amorphous Si3N4 with surface densities of 4.3 NH2 and 4.3 NH per nm², reaction N-H* + HfCl4 → N-HfCl3* + HCl at a full inhibitor layer of HCOOH (bound by HCOOH + NH2* → CHO2* + NH3; 4.3 per nm²), 1.16 nm² supercell, gas pressure 10 Pa; transition-state theory on r2SCAN+rVV10 (remark: not checked against measurements; its edge-sharing tetrahedra may be unusually reactive; one patch of a glass that a learned potential made; the slab has a lower form; with estimated vibrations); Ea(from adsorbed state, 250 °C) in the Arrhenius rate law: 1.88 eV; log10 of the first-order pre-exponential factor for reaction of the adsorbed species in s⁻¹ at 250 °C: 13.1; common logarithm of the forward reaction rate coefficient (per second, from the adsorbed state) at 250 °C: -5.0; log10 of the reaction probability at 250 °C: -6.2
methylated amorphous SiO2 with 2.8 Si-CH3/nm² and 1.4 OH/nm² (model of SiOCH), reaction O-H* + BuCCH → O-(BuCCH·H)* (BuCCH = 1-hexyne), 1.45 nm² supercell, gas pressure 10 Pa; transition-state theory on HSE06-D3(BJ)//r2SCAN+rVV10 (remark: r2SCAN+rVV10 missed its lab check on sticking probabilities; one patch of a glass that a learned potential made; the slab may have a lower form); Ea(from adsorbed state, 250 °C) in the Arrhenius rate law: 2.07 eV; common logarithm of the forward reaction rate coefficient (per second, from the adsorbed state) at 250 °C: -7.9; base-10 logarithm of the reverse rate coefficient in s⁻¹ at 250 °C: -15.9; log10 of the reaction probability at 250 °C: -17.8